* atomic F on the Al-terminated θ-CuAl2(001) surface, 1.4 F atoms/nm², most stable site: rev-vdW-DF2 (remark: not fully relaxed) smallest of the three fluorine vibration frequencies in the rigid-lattice approximation 63 cm⁻¹, F vibrational frequency (second highest of three modes, frozen lattice) 120 cm⁻¹, highest of the three F normal-mode frequencies in a rigid host 554 cm⁻¹
* subsurface F_i in Cu(100), the most weakly bound atom of an adsorbed layer of 10.2 F atoms/nm² (6 per cell), with the others left on the surface, most stable site 2.15 to 4.3 Å deep: rev-vdW-DF2 (remark: a host atom moved far off its site; metastable, as a structure with a displaced host atom lies lower) smallest of the three fluorine vibration frequencies in the rigid-lattice approximation 95 cm⁻¹, F vibrational frequency (second highest of three modes, frozen lattice) 165 cm⁻¹, highest of the three F normal-mode frequencies in a rigid host 358 cm⁻¹
* the transition state for diffusion of F into the Si/Ti-terminated TiSi(210) surface, axes b < c < a, 1.0 F atoms/nm², between its most stable site on the surface and that up to 2.15 Å deep: rev-vdW-DF2 F local-mode frequency, lower of two normal to the migration path, host frozen 379 cm⁻¹, vibrational wavenumber of F in the frozen host (upper of two modes normal to the path) 460 cm⁻¹
* atomic F adsorbate on the Si-terminated TaSi2 (10-12) facet, the most weakly bound atom of an adsorbed layer of 9.8 F atoms/nm² (10 per cell), with the others left on the surface, most stable site: rev-vdW-DF2 (remark: the layer reconstructs the surface, and other reconstructions may be lower; metastable, as a structure with a displaced host atom lies lower) smallest of the three fluorine vibration frequencies in the rigid-lattice approximation 182 cm⁻¹, F vibrational frequency (second highest of three modes, frozen lattice) 300 cm⁻¹, highest of the three F normal-mode frequencies in a rigid host 420 cm⁻¹
* surface-bound atomic fluorine on titanium (0001), 1.9 F atoms/nm², most stable site: rev-vdW-DF2 (remark: magnetic, but relaxed without spin) smallest of the three fluorine vibration frequencies in the rigid-lattice approximation 240 cm⁻¹, F vibrational frequency (second highest of three modes, frozen lattice) 254 cm⁻¹, highest of the three F normal-mode frequencies in a rigid host 342 cm⁻¹
* subsurface interstitial F under the Al/Ni-terminated NiAl(110) surface, the most weakly bound atom of an adsorbed layer of 5.7 F atoms/nm² (4 per cell), with the others left on the surface, most stable site up to 2.15 Å deep: rev-vdW-DF2 smallest of the three fluorine vibration frequencies in the rigid-lattice approximation 163 cm⁻¹, F vibrational frequency (second highest of three modes, frozen lattice) 299 cm⁻¹, highest of the three F normal-mode frequencies in a rigid host 416 cm⁻¹
* F at a subsurface interstitial site of Si-terminated PtSi(011), axes b < a < c, the most weakly bound atom of an adsorbed layer of 5.1 F atoms/nm² (4 per cell), with the others left on the surface, most stable site up to 2.37 Å deep: rev-vdW-DF2 smallest of the three fluorine vibration frequencies in the rigid-lattice approximation 164 cm⁻¹, F vibrational frequency (second highest of three modes, frozen lattice) 245 cm⁻¹, highest of the three F normal-mode frequencies in a rigid host 533 cm⁻¹
* subsurface F_i below the stepped Ir(211) surface, 1.4 F atoms/nm², most stable site 2.15 to 4.3 Å deep: rev-vdW-DF2 (remark: metastable, as a structure with a displaced host atom lies over 1 eV lower) smallest of the three fluorine vibration frequencies in the rigid-lattice approximation 394 cm⁻¹, F vibrational frequency (second highest of three modes, frozen lattice) 413 cm⁻¹, highest of the three F normal-mode frequencies in a rigid host 487 cm⁻¹